Computed values

According to r2SCAN+U, cobalt dioxide in No. 12 has a distance to the next valence band of its spin of 0.08 eV.